gas-phase reaction [InCl2(NH2)]2 → 2 InCl2(NH2) by PBE0-D3(BJ) (remark: not checked against measurements) -> heat of dissociation at 298 K 237.0 kJ/mol, molar reaction entropy Δ_rS_m at 298 K and 1 bar 219 J/(mol K)